Calculated properties

Compound  Symmetry  System  experimental value  Method  Result
ordered Ni$_{2}$Ge$_{0.25}$Si$_{0.75}$  Pm, no. 6  -1.2% [001] uniaxial strain  -  PBE  lattice parameter along the a axis 5.125 angstrom; lattice constant b 3.755 angstrom; c 7.036 angstrom; theoretical density 7.683 g cm⁻³; average distance from each atom to its closest neighbor 2.323 angstrom; shortest Ni nearest-neighbour distance 2.268 angstrom
rutile hafnium oxide  -  -1% [100] uniaxial strain  unstrained HfO2 (phase not stated): electronic permittivity = 4 (refractive index squared), refractive index = 1.95 (infrared)  PBEsol  lowest optical-branch frequency at the BZ center (negative for an imaginary mode) 96.14 1/cm; mean electronic dielectric constant ε$_{∞}$ 4.727; static refractive index n(0) averaged over directions 2.174
1T-platinum diselenide  P$\bar{3}$m1, no. 164  -  -  LDA  lowest optical-branch frequency at the BZ center (negative for an imaginary mode) 165.2 1/cm
CoCuGaSb (cobalt copper gallium antimonide)  Pmc2$_{1}$, no. 26  (001) biaxial strain, ε = -2%  -  PBEsol  V/N 15.0 Å³ per atom